Computed values

DFT-r2SCAN predicts that an In atom (neighbours O at 2.09, 2.09, 2.10 and 2.24 Å; nearest metal Ga at 3.09 Å; 1.73 Å from the defect) at an O vacancy (charge +1; the missing O was bonded to 1 In and 2 Ga; nearest metals In at 1.7 Å, Ga at 1.8 Å, Ga at 2.3 Å, Ga at 3.2 Å and Ga at 3.6 Å) in low-density amorphous InGaZnO4 (4.75 g/cm³) (remark: not checked against measurements; a learned potential made the glass; this method's Ga and In couplings were 30 to 70% too small in two measured radicals; the isotropic part lacks core polarization; this form is never the stable one in HSE06) has a ¹¹⁵In isotropic hyperfine coupling constant of 1666 MHz, a smallest-magnitude eigenvalue of the In-115 hyperfine matrix of 1616 MHz, a principal hyperfine parameter Aii of ¹¹⁵In (second largest in magnitude) of 1620 MHz and a ¹¹⁵In hyperfine coupling tensor principal component (largest in magnitude) of 1761 MHz.